Computed values

Crystal; Symmetry; System; Functional; Remark; Result
tetragonal Al3Hf; I4/mmm, no. 139; anti-site disordering, DO22 structure, LRO = 0.75, vs. 1 when fully ordered and 0 for random site occupancy; DFT (PBEsol); -; "typical spacing from one hafnium atom to the closest other hafnium atom 2.99 Å; typical interatomic distance from hafnium to the closest aluminum atom 2.80 Å; typical spacing from one aluminum atom to the closest other aluminum atom 2.78 Å"
orthorhombic HfSi2 (hafnium disilicide); Cmcm, no. 63; anti-site disordering, long-range order parameter S = 0.76, with 1 fully ordered and 0 fully disordered; DFT (PBEsol); the lattice partly rebuilt itself on relaxing; "typical spacing from one hafnium atom to the closest other hafnium atom 3.19 Å; typical interatomic distance from hafnium to the closest silicon atom 2.65 Å; typical spacing from one silicon atom to the closest other silicon atom 2.43 Å"
HfSi; Pnma; antisite disorder, long-range order parameter 0.75, where 1 is ordered and 0 random; DFT (PBEsol); "the lattice partly rebuilt itself on relaxing; a cell changed shape, which a film might not allow"; "typical spacing from one hafnium atom to the closest other hafnium atom 3.08 Å; typical interatomic distance from hafnium to the closest silicon atom 2.66 Å; typical spacing from one silicon atom to the closest other silicon atom 2.43 Å"